Crystal	Symmetry	System	Functional	Result
3R-LaCuO2	-	(11-20) biaxial strain, ε = +3%	DFT-r2SCAN	CBM effective mass 0.82 m₀
Sn2BiSbSe2S3	Cm, No. 8	-	SG4	average volume per atom 26 Å³/atom
C8H7NTe2	P2_1, No. 4	-	HSE06+D3	mean distance between the Te site and its first-shell neighbors 1.995 Å
SrNi3O4	Cmmm, No. 65	-	MACE-MPA-0 (machine-learned potential)	average volume per atom 15 Å³/atom